Simulation summary

| Compound | System | Functional | Remark | Result |
|---|---|---|---|---|
| amorphous oxide of In and Ga in the atomic ratio 1:1 | O atom (bonded to 2 In and 2 Ga; 3.72 Å from the defect) at an O vacancy with one H 3.4 Å away (charge -1; as H on metal; the missing O was bonded to 3 In and 1 Ga; the metals nearest to the vacant site are In at 1.5 Å, In at 2.0 Å, Ga at 2.2 Å, In at 3.3 Å and Ga at 3.6 Å) | r2SCAN | not checked against measurements; a learned potential made the glass; metals trap two of the electrons, and in HSE06 such forms are almost never as stable as charge +1; without the cell's charged background, about 0.2 eV higher per unit of positive charge; with the core hole its sign may differ | initial-state contribution to the O 1s binding energy shift from the average over O atoms in the defect-free film 0.63 eV; initial-state chemical shift of the O 1s XPS binding energy from the same atom's defect-free value 0.04 eV |
| amorphous phase of In-Ga-Zn-O with 3:2:1 cation stoichiometry | O atom (bonded to 2 In and 1 Ga; to 3 In without the defect; 2.44 Å from the defect) at interstitial H (charge -1; as H on metal; nearest metals In at 1.8 Å, In at 1.9 Å, Zn at 3.0 Å, In at 3.2 Å and Ga at 3.2 Å) | r2SCAN | not checked against measurements; a learned potential made the glass; usually not the lowest form at this charge; includes a lasting rearrangement of the glass; without the cell's charged background, about 0.2 eV higher per unit of positive charge; with the core hole its sign may differ | initial-state contribution to the O 1s binding energy shift from the average over O atoms in the defect-free film -0.37 eV; initial-state chemical shift of the O 1s XPS binding energy from the same atom's defect-free value -0.31 eV |
| amorphous phase of In-Ga-Zn-O with 1:2:1 cation stoichiometry | O atom (bonded to 2 In and 1 Ga; 3.50 Å from the defect) at interstitial H (charge +1; as a hydroxyl; nearest metals Ga at 2.5 Å, Ga at 2.5 Å, Zn at 2.9 Å, In at 3.0 Å and In at 4.0 Å) | r2SCAN | not checked against measurements; a learned potential made the glass; includes a lasting rearrangement of the glass; without the cell's charged background, about 0.2 eV higher per unit of positive charge; with the core hole its sign may differ | initial-state contribution to the O 1s binding energy shift from the average over O atoms in the defect-free film -0.02 eV; initial-state chemical shift of the O 1s XPS binding energy from the same atom's defect-free value -0.01 eV |
| amorphous In-Zn oxide (In:Zn = 1:3) | O atom (bonded to 1 In and 3 Zn; 2.87 Å from the defect) at interstitial H (charge -1; as H on metal; nearest metals Zn at 1.6 Å, Zn at 1.9 Å, In at 2.2 Å, Zn at 3.0 Å and Zn at 3.1 Å) | r2SCAN | not checked against measurements; a learned potential made the glass; usually not the lowest form at this charge; without the cell's charged background, about 0.2 eV higher per unit of positive charge; with the core hole its sign may differ | initial-state contribution to the O 1s binding energy shift from the average over O atoms in the defect-free film -0.10 eV; initial-state chemical shift of the O 1s XPS binding energy from the same atom's defect-free value -0.05 eV |
| amorphous Ga-Zn oxide (Ga:Zn = 1:1) | O atom (bonded to 2 Ga and 2 Zn; to 2 Ga and 1 Zn without the defect; 3.09 Å from the defect) at interstitial H (charge -1; as a hydroxyl; nearest metals Ga at 2.5 Å, Ga at 2.6 Å, Zn at 2.6 Å, Zn at 2.9 Å and Zn at 3.4 Å) | r2SCAN | not checked against measurements; a learned potential made the glass; metals trap two of the electrons; includes a lasting rearrangement of the glass; without the cell's charged background, about 0.2 eV higher per unit of positive charge; with the core hole its sign may differ | initial-state contribution to the O 1s binding energy shift from the average over O atoms in the defect-free film 0.26 eV; initial-state chemical shift of the O 1s XPS binding energy from the same atom's defect-free value 0.05 eV |
| amorphous In-Ga-Zn oxide (In:Ga:Zn = 2:3:1) | O atom (bonded to 1 In and 2 Ga; to 2 Ga without the defect; 3.19 Å from the defect) at interstitial H (charge +1; as a hydroxyl; nearest metals Ga at 2.5 Å, In at 2.6 Å, Zn at 2.7 Å, In at 2.8 Å and Ga at 2.8 Å) | r2SCAN | not checked against measurements; a learned potential made the glass; without the cell's charged background, about 0.2 eV higher per unit of positive charge; with the core hole its sign may differ | initial-state contribution to the O 1s binding energy shift from the average over O atoms in the defect-free film -0.03 eV; initial-state chemical shift of the O 1s XPS binding energy from the same atom's defect-free value -0.09 eV |
| amorphous oxide of In and Zn in the atomic ratio 1:5 | O atom (bonded to 4 Zn; 3.53 Å from the defect) at an O vacancy (charge +2; the missing O was bonded to 4 Zn; nearest metals Zn at 1.9 Å, Zn at 2.0 Å, Zn at 2.1 Å, Zn at 2.9 Å and Zn at 3.3 Å) | r2SCAN | not checked against measurements; a learned potential made the glass; without the cell's charged background, about 0.2 eV higher per unit of positive charge; with the core hole its sign may differ | initial-state contribution to the O 1s binding energy shift from the average over O atoms in the defect-free film -0.18 eV; initial-state chemical shift of the O 1s XPS binding energy from the same atom's defect-free value -0.24 eV |
| amorphous Ga-Zn oxide (Ga:Zn = 1:2) | O atom (neighbours Ga at 1.87 Å (which has 4 O), Ga at 1.89 Å (4 O), Zn at 2.08 Å (4 O), Zn at 2.10 Å (4 O)), defect-free, quenched sample 7 | r2SCAN | not checked against measurements; a learned potential made the glass | initial-state contribution to the O 1s binding energy shift from the average over O atoms in the defect-free film 0.72 eV |